compound  space group  system  method  result
NaSrHfNbO6  F-43m  -  r2SCAN  density 6.03 g/cm³; energy above competing phases 22 meV/atom; cohesive energy 6.45 eV/atom
Heusler ThAu2In  -  (211)-oriented surface  r2SCAN+rVV10  surface energy 1.30 J/m²
cubic BZO  -  -  r2SCAN  depth of the self-trapped hole's level 1.35 eV; hole self-trapping energy 0.35 eV; depth of the level of a hole self-trapped on O 1.35 eV
Hf8C4N3  C2/m  (010) surface  RPBE  adsorption energy of whole H2O in RPBE -0.39 eV
NaInS2  R-3m  -  r2SCAN+rVV10  shear modulus 35 GPa; Young's modulus 86 GPa
cobalt(II) chromate  Cmcm  -  HSE06  largest atomic moment 2.61 μB; magnetisation 0.00 T; lead of parallel spins over the best other order -3 meV per magnetic atom
Ho2RuIr3  P63/mmc  (10-13) surface  r2SCAN  surface energy 2.18 J/m²
orthorhombic sodium tantalum oxide  Pnma  (001)-oriented surface  r2SCAN  surface energy 1.16 J/m²